formula  case  theory  remark  result
amorphous Si3N4 with 4.3 NH2 and 4.3 NH per nm²  RuO4 adsorbed on a full inhibitor layer of butanal (bound by butanal → C4H8O*; 0.9 per nm²), 1.16 nm² cell  r²SCAN+rVV10  not checked against measurements; one patch of a glass that a learned potential made; the slab has a lower form  molecular E_ads, negative for exothermic adsorption -0.80 eV
bare Ru(0001)  one impact of a neutral 25 eV Ar atom, incident along the normal, aimed at a point 0.1 Å from the highest Ru atom, on a line that passes 0.10 Å from Ru at the top and 1.48 Å from Ru 2.0 Å below the top, slab at 0 K, at the moment of the greatest force on the projectile  PBEsol on r²SCAN geometries  not checked against measurements; one trajectory, not a mean  potential energy relative to the slab at rest and the projectile at infinity 18.06 eV
dipolar dissociation (DD) channel e⁻ + GaF2(OH) → F⁻ + [GaF(OH)]⁺ + e⁻ (gas phase)  -  PBE0-D3(BJ)//ωB97X-D3(BJ)  not checked against measurements  thermochemical threshold E_th(0 K) 10.35 eV
N vacancy near the heterointerface of Al0.25Ga0.75N grown pseudomorphically on GaN(0001)  6.0 Å deep in Al0.25Ga0.75N, from interface 1 (Ga-polar (0001) GaN against Al0.25Ga0.75N), coordinated by 1 Al and 3 Ga  r²SCAN  one site in one model; a metastable level in HSE06; the same calculation in HSE06 missed its lab check  E(+3/+2) − E_V, with E_V of GaN 0.16 eV; E(+2/+1) − E_V, with E_V of GaN 0.00 eV